Computed values

According to LAK on r2SCAN geometries, the F-43m phase of GaAs with Cd-for-Ga substitution at 6.25% of the Ga positions (doping level 1.4×10²¹ cm⁻³) (without spin-orbit coupling, periodic arrangement of neutral dopant atoms, undoped bulk r2SCAN cell dimensions) (remark: not checked against measurements) has a Fermi level depth below the valence band maximum (undoped host, rigid-band approximation, same hole concentration) of 0.342 eV and a rigid-band DOS at EF of the host at the same p-type carrier concentration of 6.5e+21 per eV per cm³.
According to ωB97X-D3(BJ), gaseous Pt(NH2NH)(CH3)(cod) (cod: 1,5-cyclooctadiene) has a dipole moment of 2.05 D.
At the PBEsol + Landauer transport level, P at the Σ3 (111)[1-10] symmetric tilt grain boundary (coherent twin) in fcc Cu (substituting for Cu, 1.51 solute atoms per nm²) (remark: the same calculation in r2SCAN missed its lab check on pure metals' clean boundaries; the solute hardly binds there; the solute's site lies off the boundary plane; may not be converged) shows a RA_doped − RA_clean of 0.124 fΩ m², a specific resistance (resistance × area) of 0.151 fΩ m², an average reflection probability R of 14.4 % and a Landauer–Büttiker conductance per unit area of 0.9537 ×10¹⁵ S/m².
At the r2SCAN+rVV10//rev-vdW-DF2 level, the reaction MoO(PhEt)* → MoO* + PhEt* on Mo(110) (PhEt: ethylbenzene) (remark: this method puts whole depositions too far uphill) shows an energy of reaction with all species adsorbed separately of 0.30 eV.
At the r2SCAN on r2SCAN+rVV10 geometries level, a Zr atom (bonded to 4 N, and to O of the surface) of intact adsorbed Zr(NEtMe)4 on pristine MgO(100) (coverage = 0.71/nm2) shows a ground-state q_Bader(Zr) of 2.39 e, a Bader atomic charge q(Zr) in the core-hole final state, hole charge counted of 2.29 e and an increase in the adsorbate's Bader electron population with the core hole (an overestimate of the charge transfer) of 0.21.
According to LAK on r2SCAN geometries, an O atom (bonded to 2 Ga and 1 Zn; 2.89 Å from the defect) at an O vacancy holding one H (charge +1; as H on metal; the missing O was bonded to 1 In, 2 Ga and 1 Zn; nearest metals Ga at 1.9 Å, Ga at 2.2 Å, In at 2.3 Å, Zn at 2.5 Å and Ga at 3.0 Å) in a-InGaZnO4 (low density, 4.75 g/cc) (remark: such values missed their lab check; a learned potential made the glass) has a C_Q(¹⁷O) of 4.63 MHz.
At the DFT-PBEsol level, a 6-atom indium nucleus on the clean α-Al2O3(0001) surface (lowest-energy structure found, unreacted with the surface) (remark: the same calculation in r2SCAN+rVV10 missed its lab check) shows a −E_form per atom of the adsorbed cluster, relative to isolated adatoms (positive = stable) of 0.66 eV, a reaction energy for cluster(N) → cluster(N−1) + isolated adatom, all adsorbed of 1.01 eV, an energy released per atom on forming the adsorbed cluster from free gas-phase atoms (positive if exothermic) of 2.29 eV, a binding energy relative to separate adsorbed clusters of 4 and 2 atoms (positive if bound) of 0.82 eV and a binding energy relative to separate adsorbed clusters of 3 and 3 atoms (positive if bound) of 1.66 eV.
At the harmonic transition-state theory on rev-vdW-DF2 level, HfNBr2* dissociation to HfNBr* + Br* on the HfN(100) surface exposing both Hf and N (remark: this method missed its lab check on barriers; the program warned about an electronic state) shows a base-10 logarithm of the forward reaction rate constant in s⁻¹ at 200 °C of 3.5, a base-10 logarithm of the forward reaction rate constant in s⁻¹ at 300 °C of 5.1, a base-10 logarithm of the forward reaction rate constant in s⁻¹ at 400 °C of 6.2 and a log10 of the reverse rate constant in s⁻¹ at 300 °C, per site at unit coverages of 8.3.
According to r2SCAN+rVV10//rev-vdW-DF2, the reaction Ta((CH3)3CN)* → Ta(CH3C(CH2)(CH3)N)* + H* on Si-terminated TaSi2(10-12) (remark: this method puts whole depositions too far uphill) has an energy of reaction with all species adsorbed separately of -0.05 eV.
According to HISS, a peroxide defect formed by hole self-trapping (charge state +2) in a-Ga2O3 (on atoms within a few Å of an O site at the VBM, initial O–Ga bond lengths 1.78, 1.92 and 1.94 Å) (remark: a learned potential made the glass; not checked against measurements, and a related check on crystals missed; a single hole may be bound too weakly; one site in one model; a lower form of another sort isn't counted) has a defect correlation energy U_eff of -1.87 eV.
According to HSE06 (relaxed in HSE06), interstitial H in amorphous In-Ga-Zn oxide (In:Ga:Zn = 2:1:1) (171-atom sample no. 8, Fermi level at the conduction band minimum, against ½H2) (remark: a learned potential made the glass; not checked against measurements; includes a lasting rearrangement of the glass) has an energy of formation at the most favourable site as a hydroxyl group with two neighbouring trapped electrons (charge -1) of -0.17 eV.
According to DFT-HSE06, a V_Ge center in diamond-cubic Ge [No. 227] (at the measured lattice, charge -1, spin 1/2, about Cs symmetry, nucleus: Ge with 4 Ge at 2.45 to 2.47 Å, 4.21 Å from the atom with the most spin) (remark: probably depends on the cell's size; sensitive to the k-mesh; rough, as it's sensitive to the k-mesh; the isotropic part lacks core polarization) has an isotropic component of the germanium-73 hyperfine tensor of -9.55 MHz and a ⁷³Ge axial hyperfine parameter b (defined by A∥ = a + 2b) of -2.14 MHz.